As1 Br2 Sb1 Sr4 (I-4m2) was studied in HSE06, where its shear modulus (VRH average) equals 16.98 GPa, its Young's modulus (Voigt–Reuss–Hill average) equals 41.84 GPa, its E_mix (ref. Sr2SbBr and Sr2AsBr, both I41/amd) equals 6.888 meV atom⁻¹, its Poisson's ratio (Hill) equals 0.232, its polycrystalline P-wave velocity equals 3.409 km/s and its shear sound speed (polycrystalline) equals 2.014 km/s. Within MACE-MPA-0 (machine-learned potential), Au1 Ga2 Mg1 Sr1 Zn1 (C2/m) is found to have a shear modulus (VRH average) of 27.23 GPa, a Young's modulus (Voigt–Reuss–Hill average) of 69.58 GPa, a largest normal-mode wavenumber at the simulation cell's Brillouin-zone center of 203.2 cm-1, an E_mix (ref. SrMgZn2Ga2 and SrMgAu2Ga2, both P-3m1) of -2.580 meV atom⁻¹, a Poisson's ratio (Hill) of 0.278 and a polycrystalline P-wave velocity of 3.664 km/s.